| compound | symmetry | system | theory | mean atomic volume [A^3/atom] |
|---|---|---|---|---|
| AsB2N | P-4m2 | -1% (100) biaxial strain | r2SCAN | 9.4 |